| Compound | Space group | Case | Theory | Remark | DOS near E_F (about ±0.2 eV) [states/eV per atom] |
|---|---|---|---|---|---|
| Zr2Sn | I4/mcm | - | r2SCAN meta-GGA | - | 0.449 |
| TiCu3 | P63/mmc | - | DFT-LDA | - | 0.993 |
| LaNi2Ga | R-3m | same cell size and shape as LaNi2Si | rSCAN | doubtful: the average over energy may be far from the value at the Fermi level itself, and can even change the other way | 0.693 |
| ZrTaSnTe6 | P3m1 | - | vdW-DF-cx | - | 0.540 |